Simulation summary

1. CoNiGe, (10-10) film, about 11 Å thick (on the ordered crystal's own axes), with Pt for the outermost Co: r2SCAN meta-GGA D(E) averaged from about 0.2 eV below to about 0.2 eV above EF 0.583 states/eV per atom, spin polarization around the Fermi energy -29.48 %, largest atomic spin magnetic moment 1.418 μB
2. SrAg2Al5 (space group Immm): r2SCAN meta-GGA a-axis length 4.177 Å, lattice parameter b 7.490 Å, lattice parameter c 10.13 Å